{"compound": "PtAsP", "space_group": "P213", "method": "DFT-r2SCAN", "energy of formation [eV/atom]": -0.68}
{"compound": "InTaN2", "space_group": "I-42d", "method": "DFT-r2SCAN", "energy of formation [eV/atom]": -0.56}
{"compound": "AuGa8", "space_group": "R-3m", "method": "DFT-r2SCAN", "energy of formation [eV/atom]": 0.07}
{"compound": "Rb2KTlCl4", "space_group": "R3m", "method": "r2SCAN+rVV10", "energy of formation [eV/atom]": -2.00}
{"compound": "RuRhSb2", "space_group": "P21", "method": "r2SCAN+rVV10", "energy of formation [eV/atom]": -0.12}
{"compound": "RbNbMoO6", "space_group": "R3m", "method": "DFT-PBE", "energy of formation [eV/atom]": -2.19}
{"compound": "Tm2O2S", "space_group": "P-3m1", "method": "DFT-r2SCAN", "energy of formation [eV/atom]": -3.59}
{"compound": "Pb7O(BO3)(CO3)3(OH)3", "space_group": "P63mc", "method": "r2SCAN+rVV10", "energy of formation [eV/atom]": -1.51}
{"compound": "BaSrCaSeO6", "space_group": "F-43m", "method": "DFT-r2SCAN", "energy of formation [eV/atom]": -2.37}
{"compound": "NaMgAs", "space_group": "Pnma", "method": "DFT-HSE06", "energy of formation [eV/atom]": -0.73}
{"compound": "Li2Te", "space_group": "P-43m", "method": "DFT-r2SCAN", "energy of formation [eV/atom]": -1.11, "experimental value": "Li2Te (Fm-3m): formation enthalpy -85 kcal/mol, or -1.23 eV/atom (298 K)"}
{"compound": "AsSeI", "space_group": "P21/c", "method": "r2SCAN+D4", "energy of formation [eV/atom]": -0.18}
{"compound": "BSeBr", "space_group": "P21", "method": "r2SCAN+D4", "energy of formation [eV/atom]": -0.31}
{"compound": "HfGeTe2Se", "space_group": "P21/m", "method": "r2SCAN+rVV10", "energy of formation [eV/atom]": -0.75}
{"compound": "ZrPI", "space_group": "Pmmn", "method": "rev-vdW-DF2", "energy of formation [eV/atom]": -0.99}
{"compound": "NaLi2PdAu2", "space_group": "P4/mmm", "method": "DFT-r2SCAN", "energy of formation [eV/atom]": -0.40}
{"compound": "Nb4FeSi", "space_group": "P4/mcc", "method": "DFT-r2SCAN", "energy of formation [eV/atom]": -0.26}
{"compound": "Tl2InTaTe4", "space_group": "I-42m", "method": "r2SCAN+rVV10", "energy of formation [eV/atom]": -0.31}
{"compound": "AgAuAl2Se4", "space_group": "I-4", "method": "DFT-r2SCAN", "energy of formation [eV/atom]": -0.65}
{"compound": "CaLaRh2P2", "space_group": "Imm2", "method": "DFT-r2SCAN", "energy of formation [eV/atom]": -1.24}
{"compound": "Zn7Ga2H2Te9", "space_group": "Amm2", "method": "DFT-r2SCAN", "energy of formation [eV/atom]": -0.45}
{"compound": "ordered Sn0.5Ge0.5P2", "space_group": "Pnma", "method": "r2SCANh", "energy of formation [eV/atom]": 0.04}
{"compound": "LiCdGa", "space_group": "Pnma", "method": "DFT-PBEsol", "energy of formation [eV/atom]": -0.21}
{"compound": "LuInGa2", "space_group": "P4/mmm", "method": "DFT-PBE", "energy of formation [eV/atom]": -0.39}